DFT results

We ran DFT (LDA) on a Ge substitutional on Bi (site 2 of 2) in SrBi$_{2}$ZrO$_{6}$ (space group #146) (1 in 8) and found that its theoretical energy gap between occupied and unoccupied states is 0.499 eV.
When a neutral vacancy on the Sc sublattice (site 2 of 2) in ScAuOSe (space group #4) (32-atom cell) is calculated with DFT (r2SCAN), the theoretical energy gap between occupied and unoccupied states is 0.000 eV.
We ran DFT (PBEsol) on Cr$_{3}$Mn$_{3}$O$_{8}$ (space group #12) (remark: not the ground state; doubtful: the moment doesn't fit the electron count, so bands are partly filled on this k-mesh) and found that its theoretical energy gap between occupied and unoccupied states is 0.000 eV.
When a neutral Zn antisite on the Ir site in YIrZn$_{4}$ (space group #216) (24-atom cell) is calculated with rev-vdW-DF2, the theoretical energy gap between occupied and unoccupied states is 0.000 eV.
When a neutral vacancy on the Cd sublattice (site 3 of 3) in MgCd$_{3}$Zn$_{2}$O$_{6}$ (space group #6) (24-atom cell) is calculated with HISS, the theoretical energy gap between occupied and unoccupied states is 1.646 eV, the total spin magnetic moment of the cell is 2 Bohr magnetons and the maximum local spin moment is 0.729 Bohr magnetons.
When an Ir substitutional on W in tetragonal barium tungstate (1 in 4) is calculated with DD-RSH-CAM, the theoretical energy gap between occupied and unoccupied states is 3.675 eV, the total spin magnetic moment of the cell is 1 Bohr magnetons and the maximum local spin moment is 0.493 Bohr magnetons.
We ran DFT (LDA) on a Te substitutional on Be in wurtzite-derived beryllium silicon nitride (1 in 8) and found that its theoretical energy gap between occupied and unoccupied states is 1.128 eV.
When P substituting for Cd in ilmenite CdSnO3 (space group R-3) (1 in 8) is calculated with hybrid DFT (HSE06), the theoretical energy gap between occupied and unoccupied states is 0.000 eV.
When a Zn substitutional on Al (site 1 of 2) in YScAlN$_{3}$ (space group #156) (1 in 8) is calculated with hybrid DFT (HSE06), the theoretical energy gap between occupied and unoccupied states is 0.000 eV.
When Ga$_{4}$Al$_{2}$N$_{3}$P$_{3}$ (space group #3) is calculated with AM05, the theoretical energy gap between occupied and unoccupied states is 0.000 eV.
When a Pd substitutional on Ge in thortveitite-type scandium pyrogermanate (1 in 6) is calculated with SG4, the theoretical energy gap between occupied and unoccupied states is 0.502 eV.
When a neutral O interstitial in Li$_{2}$CrCl$_{4}$ (space group #15) (28-atom cell) is calculated with DD-RSH-CAM (remark: not the ground state), the theoretical energy gap between occupied and unoccupied states is 4.772 eV, the total spin magnetic moment of the cell is 14 Bohr magnetons and the maximum local spin moment is 3.666 Bohr magnetons.
When Sb substituting for Zr in Hf2ZrS2Se4 (space group P-3m1) (1 in 4) is calculated with HSE06+D3(BJ) (remark: doubtful: a missing or small moment may come from starting with too little spin, or none), the theoretical energy gap between occupied and unoccupied states is 0.000 eV.
When a neutral vacancy on the N sublattice (site 8 of 8) in ZnN$_{6}$ (space group #5) (42-atom cell) is calculated with DFT (LDA), the theoretical energy gap between occupied and unoccupied states is 0.656 eV.
We ran HISS on iron(II) selenate (space group #31) (remark: not the ground state) and found that its theoretical energy gap between occupied and unoccupied states is 4.422 eV and its maximum local spin moment is 3.627 Bohr magnetons.
We ran DFT (PBEsol) on Pb$_{5}$SnSSe$_{5}$ (space group #1) and found that its theoretical energy gap between occupied and unoccupied states is 0.067 eV.
When an Ir substitutional on Ni in BaCo$_{3}$NiO$_{8}$ (space group #166) (1 in 4) is calculated with r2SCAN+rVV10 (remark: doubtful: the run may have ended in a false, metastable or unconverged electronic or spin state), the theoretical energy gap between occupied and unoccupied states is 0.000 eV.
When a W substitutional on Ag in 2H delafossite silver aluminate (1 in 8) is calculated with DFT (r2SCAN), the theoretical energy gap between occupied and unoccupied states is 0.000 eV.
When a Eu substitutional on La in hexagonal lanthana (1 in 18) is calculated with DD-r2SCANH, the theoretical energy gap between occupied and unoccupied states is 4.381 eV, the total spin magnetic moment of the cell is 6 Bohr magnetons and the maximum local spin moment is 5.981 Bohr magnetons.
We ran PBEsol+D3(BJ) on a Mg substitutional on Ge in chalcopyrite cadmium germanium arsenide (10% Mg) and found that its theoretical energy gap between occupied and unoccupied states is 0.000 eV.
When Mn substituting for Cd (next to 1 Se and 3 Te) in Cd2Hg2SeTe3 (space group Pm) (1 in 8) is calculated with GAM (remark: doubtful: the moment doesn't fit the electron count, so bands are partly filled on this k-mesh), the theoretical energy gap between occupied and unoccupied states is 0.000 eV.
When a neutral vacancy on the Si sublattice in MnAlSi (space group #62) (24-atom cell) is calculated with DFT (r2SCAN), the theoretical energy gap between occupied and unoccupied states is 0.000 eV.
When a neutral P antisite on the Al site (3-fold site) in Al$_{2}$B$_{2}$P$_{3}$Sb (space group #160) (32-atom cell) is calculated with TM, the theoretical energy gap between occupied and unoccupied states is 0.000 eV.
We ran hybrid DFT (HSE06) on a Zn substitutional on Al in BaAl$_{2}$Ti$_{2}$O$_{8}$ (space group #147) (1 in 4) (remark: doubtful: the k-mesh, or the interpolation on it, may be too coarse) and found that its theoretical energy gap between occupied and unoccupied states is 0.133 eV.
We ran SOGGA on Cd$_{2}$Hg$_{2}$STe$_{3}$ (space group #25) and found that its theoretical energy gap between occupied and unoccupied states is 0.000 eV.
We ran hybrid DFT (HSE06) on a Bi substitutional on Te (site 2 of 3) in Cd$_{4}$HgSe$_{2}$Te$_{3}$ (space group #8) (1 in 9) and found that its theoretical energy gap between occupied and unoccupied states is 0.000 eV.
When Se substituting for O in Ni2SiO4 (space group Fd-3m) (1 in 16) is calculated with DFT (PBEsol) (remark: doubtful: the moment doesn't fit the electron count, so bands are partly filled on this k-mesh), the theoretical energy gap between occupied and unoccupied states is 0.000 eV.
When P substituting for Bi (3-fold site) in laitakarite (Bi4Se3) (space group R-3m) (1 in 16) is calculated with hybrid DFT (HSE06), the theoretical energy gap between occupied and unoccupied states is 0.053 eV.
We ran hybrid DFT (HSE06) on In$_{4}$GaAs$_{3}$Sb$_{2}$ (space group #160) and found that its theoretical energy gap between occupied and unoccupied states is 0.000 eV.
When a neutral Cd vacancy in K2CdSn (space group Cmcm) (32-atom cell) is calculated with AM05, the theoretical energy gap between occupied and unoccupied states is 0.000 eV.
When a neutral Si vacancy (site 14 of 14) in SnGeSi14 (space group R3m) (48-atom cell) is calculated with DFT (LDA), the theoretical energy gap between occupied and unoccupied states is 0.000 eV.
We ran hybrid DFT (HSE06) on a Re substitutional on Ta (site 2 of 2) in anosovite-type tantalum(V) nitride (1 in 18) and found that its theoretical energy gap between occupied and unoccupied states is 1.098 eV, its total spin magnetic moment of the cell is 2 Bohr magnetons and its maximum local spin moment is 0.972 Bohr magnetons.